{"formula": "ZrSnS4", "sg": "P2/m", "case": "atomically thin sheet, number of layers: 2", "xc": "MACE-MPA-0+D3(BJ) (machine-learned potential)", "cleaving energy [J m-2]": 0.44}
{"formula": "Ga3AlGeO8", "sg": "Cm", "case": "V_O^0 defect (site 4 of 8), 26-atom supercell", "xc": "GGA-PBEsol", "calculated largest eigenvalue gap in the neighborhood of the Fermi level [eV]": 2.489, "calculated electronic gap between occupied and empty levels [eV]": 2.489}
{"formula": "Co2NiSi6", "sg": "P-3m1", "xc": "PW91", "DOS near E_F (about ±0.4 eV) [states/eV per atom]": 0.234}
{"formula": "zinc-blende cadmium telluride", "case": "(110) surface, thickness t = 7.0 Å", "xc": "GGA-PBE", "E_surf [J m-2]": 0.22}